Computed values

Q: What does r2SCAN with HSE06 band edges give for As vacancy in B2AsP (P-4m2) (remark: further charges may be stable)?
A: The donor level (+1/0) above E_v is 0.81 eV, the donor level (+1/0) below E_c is 0.99 eV, the acceptor level (0/-1) above E_v is 1.80 eV and the acceptor level (0/-1) below E_c is 0.00 eV.

Q: What does r2SCAN+rVV10 with HSE06 band edges give for Te on In's site in ScInTe3 (Cmc21)?
A: The donor level (+1/0) above E_v is 0.42 eV, the donor level (+1/0) below E_c is 0.74 eV, the acceptor level (0/-1) above E_v is 0.59 eV and the acceptor level (0/-1) below E_c is 0.57 eV.

Q: What does DFT-r2SCAN give for the (10-10) facet of ZrBe5 (P6/mmm, No. 191) (terminated by ZrBe over Be and, on the other side, terminated by Be over 2 Be)?
A: The surface energy averaged over both terminations is 2.58 J/m^2 and the average of the principal surface stresses (mean of both faces, tension positive) is 1.9 N/m.

Q: What does DFT-HSE06 give for the (100) facet of Mg3CdTe4 (P-43m, No. 215) (terminated by a half-occupied layer of Mg over 2 Te, from the bulk band edges)?
A: The ionization potential is 7.20 eV.

Q: What does DFT-HSE06 give for the (011) surface of C6H12N2O6P2Zn2 (P21/c) (ending in half a plane of C over ONH3, from the bulk band edges)?
A: The E_vac − E_CBM is -0.67 eV.

Q: What does DFT-HSE06 give for a configurationally random alloy of LaRh0.25Ti0.75O3 (Pnma, No. 62)?
A: The calculated bandgap energy is 1.59 eV.

Task: estimate the r2SCAN with HSE06 band edges result for interstitial K in K2Ag4S3 (C2/m) (in the growth that favours it most).
Answer: formation energy with the Fermi level at midgap 1.52 eV

Q: What does DFT-r2SCAN give for the (001) facet of UFe2Si2 (I4/mmm, No. 139) (terminated by a half-occupied layer of U over Si)?
A: The mean tensile surface stress (τ_11 + τ_22)/2 is 0.1 N/m.

Task: estimate the r2SCAN+rVV10 result for the (101) facet of uranyl selenite (P2_1/m, No. 11) (terminated by 2 O over 2 O and O, from the bulk band edges).
Answer: ionization potential 7.78 eV

Q: What does DFT-r2SCAN give for the (101) facet of BaOs2P2 (I4/mmm, No. 139) (terminated by a half-occupied layer of Ba over Os)?
A: The change in distance of the outermost Ba atoms from the slab midplane on relaxation is -0.23 Å.

Task: estimate the r2SCAN+rVV10 result for the (001) facet of tellurium (C2/m, No. 12) (terminated by a half-occupied layer of Te over Te and Te).
Answer: change in distance of the outermost Te atoms from the slab midplane on relaxation -0.37 Å

Q: What does r2SCAN with HSE06 band edges give for a missing Sb atom in Ca2ScSbO6 (P2_1/c, No. 14) (remark: further charges may be stable)?
A: The number of singly occupied orbitals in the +3 charge state is 0.00, the number of singly occupied orbitals in the -1 charge state is 0.00, the number of singly occupied orbitals in the -4 charge state is 1 and the number of singly occupied orbitals in the -5 charge state is 0.00.